DFT results

[r2SCAN + spin-orbit coupling] Hg3CdS4 [I-42m], holes (remark: The undoped crystal's own electrons and holes change the coefficient by 10 μV/K or more up to 10¹⁸ per cm³ at 300 K, up to 10¹⁹ at 600 K and up to 10²⁰ at 900 K, and the second set's often at heavier doping and lower temperature too. Those values, of which some even have their sign reversed, hang on the gap, and on giving electrons and holes the same relaxation time. r2SCAN usually makes a gap too narrow. HSE06 gives these bands a gap of 0.82 eV): S at carrier concentration 1e+18 cm⁻³ and T = 300 K = 490 μV K⁻¹, S at carrier concentration 1e+19 cm⁻³ and T = 300 K = 363 μV K⁻¹, S at carrier concentration 1e+20 cm⁻³ and T = 300 K = 188 μV K⁻¹, S at carrier concentration 1e+21 cm⁻³ and T = 300 K = 57 μV K⁻¹